formula	symmetry	case	theory	remark	result	observed
CaCd₃S₄	Pm3̄m, cubic	(310) surface plane	r2SCAN	-	γ_surf 0.6 J/m²	-
Tl₂Mo₃O₁₂	R3̄, rhombohedral	-	r2SCAN+U	-	shear modulus 10 GPa; Young's modulus of elasticity 24 GPa	-
Pd₁₃Be₁₁Ga₂	Immm, orthorhombic	-	r2SCAN	-	magnetic moment 0.0 μ_B/atom	-
Mn₇Ge₄	Cm, monoclinic	-	r2SCAN	-	volume 15 Å^3/atom	-
Zr₄SnB₂N₂	P6₃mc, hexagonal	-	r2SCAN	-	density ρ 7.17 g/cc; E_hull (compound itself excluded from the hull) 23 meV per atom; atomisation energy per atom 6.65 eV atom⁻¹; total DOS at the Fermi energy 0.22 per eV per atom	-
V15N16	P-6m2	-	r2SCAN	-	bulk modulus K 350 GPa	-
CoNiAl₂	Fm3̄m, cubic	-	r2SCAN	-	magnetic moment 0.3 μ_B/atom	-
CaSi₂S₅	Cmce, orthorhombic	-	r2SCAN	-	formation energy per atom -1.2 eV atom⁻¹	-
MgRu₃Os₃Al₂Si₇	P1̄, triclinic	-	HSE06	-	calculated minimum vertical gap between the valence and conduction bands 0.68 eV; calculated band-gap energy (incl. SOC) 0.67 eV	-
UZr₂C₃	Immm, orthorhombic	(103) surface plane	r2SCAN	on (103), N next to U, H to C	r2SCAN dissociative adsorption energy of NH₃ (adjacent fragments) -0.79 eV	-
Ni₁₃Al₂Te₅	I4/m, tetragonal	-	r2SCAN	-	shear modulus 24 GPa; Young's modulus of elasticity 57 GPa	-
LiPa₃O₈	P6̄, hexagonal	-	r2SCAN	-	shear modulus 42 GPa; Young's modulus of elasticity 117 GPa	-
HgSc₂HfS₆	Imma, orthorhombic	-	r2SCAN	-	volume 23 Å^3/atom	-
titania (TiO₂)	C2/m, monoclinic	-	HSE06	-	calculated E_gap 3.4 eV	TiO2 (anatase, I41/amd): band gap = 3.25 eV
Sc₃Zr₄Ir₄Cu₃Sn₃Sb₄	C2, monoclinic	-	r2SCAN	-	density ρ 8.80 g/cc; E_hull (compound itself excluded from the hull) 45 meV per atom; atomisation energy per atom 5.37 eV atom⁻¹	-
Ba₃BiO₅	C2/m, monoclinic	-	G0W0 with spin-orbit coupling	-	calculated E_gap 1.0 eV	-